DFT results

OSnZr<sub>3</sub> (Pm-3m)
functional: PET-OMat-S (machine-learned potential)
softest optical mode frequency at q = 0 (negative if unstable): 107.9 cm⁻¹

BaGeTe2 (R-3m, #166)
functional: WC
theoretical direct gap E<sub>g</sub>,dir: 1.571 eV

NiPZn (P4/nmm)
functional: SCAN
V/N: 12.9 A^3/atom

La2Rh2Ag (P2/m), -1.2% biaxial strain in the (001) plane
functional: HSE12s
electronic DOS in a window of about ±0.2 eV centered on the Fermi energy: 0.463 states/eV per atom

SnGe2 (I41/amd)
functional: HSE06
remark: doubtful: it includes the strain energy of another functional's geometry
formation enthalpy: 0.06 eV per atom

AlCr<sub>2</sub>Fe (Pmmm), (001) in-plane biaxial strain of -2.4%
functional: PBEsol
electronic DOS in a window of about ±0.2 eV centered on the Fermi energy: 0.984 states/eV per atom
Fermi velocity averaged over the Fermi surface: 2.551 10⁵ m/s
maximum atom-resolved spin moment: 0.000 μB
E<sub>strained</sub> − E<sub>unstrained</sub>: 14.84 meV per atom
direction-averaged in-plane stress σ<sub>ip</sub> (positive for tension): -8.147 GPa

RhSnZn (F-43m), at the lattice parameters of AgZnSn
functional: r2SCAN
electronic DOS in a window of about ±0.2 eV centered on the Fermi energy: 0.550 states/eV per atom
Fermi velocity averaged over the Fermi surface: 7.827 10⁵ m/s
unscreened plasma energy averaged over polarisation directions: 6.789 eV
direction-averaged ρλ: 9.174 10⁻¹⁶ Ω m²

AlAs (Pa-3)
functional: PBEsol
formation enthalpy: -0.32 eV per atom
expt.: AlAs (F-43m): formation enthalpy -116.3 kJ/mol (298.15 K)